{"compound": "clean Si(111)-2×2 with adatoms", "system": "band of the Si-Si stretch of SiH2 bonded to C and Si (mixed with the motion of the slab's own bonds; one mode per cell) at the reacting site after the step SiH3CH3(g) → SiH2CH3* + H* (at an adatom and the nearest rest atom (bare Si and bare Si)), in-plane cell area of 1.5 nm²", "method": "rev-vdW-DF2", "remark": "the product may have lower forms", "average length of the bonds undergoing the stretching vibration [angstrom]": 2.362}
{"compound": "amorphous SiO2 with 4.1 OH per nm²", "system": "band of the Si-O stretch of OH bonded to Si (mixed with the motion of the slab's own bonds; the lower in wavenumber of 2 such; one mode per cell) at the reacting site before the step O-SiHCl2* + H2O → O-SiHCl(OH)* + HCl (earlier: SiHCl3 binds at O-H and loses Cl as HCl), 1.5 nm² cell", "method": "r2SCAN+rVV10", "remark": "one small patch, and a learned potential made the glass", "average length of the bonds undergoing the stretching vibration [angstrom]": 1.626, "Cartesian harmonic force constant k coupling the two atoms along their bond [eV/Å²]": 26.2, "fraction of the band's vibrational character from the assigned motion [%]": 73}
{"compound": "(0001) face of beta-Si3N4 carrying 6.0 NH2 sites and 6.0 NH sites per nm²", "system": "band of the symmetric N-H stretch of hydrogen-bonded NH2 bonded to Si (one mode per cell) at the reacting site before the step N-MoF5* + N2H4 → N-MoF4(NHNH2)* + HF (earlier: MoF6 binds at N-H and loses F as HF; one surface proton had also moved), in-plane cell area of 1.5 nm²", "method": "GGA-PBEsol", "average length of the bonds undergoing the stretching vibration [angstrom]": 1.025}